DFT (PBEsol) predicts that LaNi₂ (space group P6/mmm, #191) (remark: without LO-TO splitting) has a highest-frequency Γ mode without LO–TO splitting of 248 1/cm.

MS2 predicts that MnFePd6 (space group P4/mmm) (remark: doubtful: it includes the strain energy of another functional's geometry) has a heat of formation of -0.22 eV per atom.